DFT results

monoclinic PtPd$_{5}$ (space group C2/m) was studied in r2SCAN with spin–orbit coupling, where its magnetic anisotropy constant equals 1.59 MJ/m³, its magnetic anisotropy energy equals 0.15 meV per magnetic atom, its magnetic anisotropy field equals 12 T, its magnetic hardness parameter equals 4.11, its bound on the energy product equals 24 kJ/m³ and its spin magnetisation equals 0.34 T.